Formula & Symmetry & System & Functional & Remark & Result \\
\hline
CoNi5Cu4 & P4/mmm & - & DFT-PBEsol & - & DOS within ~0.2 eV of E_F 1.098 states/eV per atom; near-E_F spin polarization -27.64 %; Voigt–Reuss–Hill shear modulus 83.39 GPa; Hill-averaged Young's modulus 220.4 GPa; elastic modulus C11 345.2 GPa; elastic modulus C12 98.44 GPa \\
UFe2Si2 & I4/mmm & - & DFT-r2SCAN & - & DOS within ~0.2 eV of E_F 0.700 states/eV per atom; near-E_F spin polarization 34.43 %; highest spin magnetic moment among all atomic sites 2.107 μ_B \\
TiNb7(100) surface & I4/mmm & 4.6 Å thick layer & DFT-PBEsol & doubtful & DOS within ~0.2 eV of E_F 1.345 states/eV per atom \\
ScRh3 & Pm-3m & (111) surface, 9.0 Å film & optB88-vdW & - & DOS within ~0.2 eV of E_F 0.917 states/eV per atom \\
SrPt4Ga2(001) surface & P42/mnm & 4.0 Å thick layer & r2SCAN+SOC & - & DOS within ~0.2 eV of E_F 0.546 states/eV per atom \\
YbNi2Si2(100) surface & I4/mmm & 3.9 Å thick layer & r2SCAN+SOC & doubtful & DOS within ~0.2 eV of E_F 2.271 states/eV per atom \\
Ni5AsTe2 & I4/mmm & sheet, 1 layer & rev-vdW-DF2 & - & DOS within ~0.2 eV of E_F 0.744 states/eV per atom \\
Ca2Au2Zn & - & slab cut parallel to the (100) plane, thickness t ≈ 11 Å (ordered-cell indices), Ba substitution at the outermost Ca sites & DFT-PBEsol & doubtful & DOS within ~0.2 eV of E_F 0.587 states/eV per atom \\
Mg2CuAl & - & slab cut parallel to the (0001) plane, thickness t ≈ 13 Å (ordered-cell indices), Cd substitution at the outermost Mg sites & DFT (LDA) & doubtful: the cell isn't fully relaxed & DOS within ~0.2 eV of E_F 0.344 states/eV per atom \\
Hf2PtGe2 & C2/m & - & DFT-r2SCAN & - & DOS within ~0.2 eV of E_F 0.361 states/eV per atom \\
VMoRu(001) surface & P4/nmm & 9.2 Å thick layer & SOGGA & - & DOS within ~0.2 eV of E_F 0.792 states/eV per atom \\
SrMnZrN3(001) surface & P21/m & 14.6 Å thick layer & DFT-PBEsol & - & DOS within ~0.2 eV of E_F 0.371 states/eV per atom; near-E_F spin polarization -9.58 %; highest spin magnetic moment among all atomic sites 0.963 μ_B \\
MoNi2 & - & slab cut parallel to the (001) plane, thickness ≈ 8 Å, indexed as {0001} in the underlying hexagonal cell, Pt substituted for the outermost Ni & GAM & - & DOS within ~0.2 eV of E_F 0.803 states/eV per atom \\
HfFeRhAl(110) surface & F-43m & 10.8 Å thick layer & DFT-HSE06 & - & DOS within ~0.2 eV of E_F 0.181 states/eV per atom; near-E_F spin polarization 28.39 %; highest spin magnetic moment among all atomic sites 2.592 μ_B \\
Ti4In2C & I41/amd & (001) surface, 6.4 Å film & DFT (LDA) & - & DOS within ~0.2 eV of E_F 1.015 states/eV per atom \\
Ti3TaIn2C2(11-20) surface & P3m1 & 6.2 Å thick layer & DFT-PBEsol & - & DOS within ~0.2 eV of E_F 0.704 states/eV per atom \\
CaMgNi2In4(010) surface & Amm2 & 8.4 Å thick layer & DFT-PBEsol & - & DOS within ~0.2 eV of E_F 0.576 states/eV per atom \\
LaIr2GeP(100) surface & P4/nmm & 6.2 Å thick layer & r2SCAN+SOC & - & DOS within ~0.2 eV of E_F 0.590 states/eV per atom \\
UCoP2 & P4/nmm & - & DFT-PBEsol & - & DOS within ~0.2 eV of E_F 1.632 states/eV per atom; near-E_F spin polarization 46.41 %; highest spin magnetic moment among all atomic sites 1.152 μ_B \\
MgAg8In2(100) surface & C2/m & 13.9 Å thick layer & DFT-r2SCAN & doubtful & DOS within ~0.2 eV of E_F 0.299 states/eV per atom \\
Mo4ReS8Se2 & Cm & sheet, 2 layers & HSE03 & doubtful: the average over energy may be far from the value at the Fermi level itself, and can even change the other way & DOS within ~0.2 eV of E_F 0.367 states/eV per atom \\
VCr & Cmmm & - & DFT-PBEsol & - & DOS within ~0.2 eV of E_F 0.902 states/eV per atom; average Fermi velocity 4.640 10⁵ m/s \\
HfTiBi(010) surface & Pnma & 7.6 Å thick layer & DFT-PBEsol & - & DOS within ~0.2 eV of E_F 1.254 states/eV per atom \\
CoNi2 & - & slab cut parallel to the (001) plane, thickness ≈ 10 Å, Si substituted for the outermost Ni & DFT-HSE06 & - & DOS within ~0.2 eV of E_F 0.292 states/eV per atom; near-E_F spin polarization -7.32 %; highest spin magnetic moment among all atomic sites 2.200 μ_B \\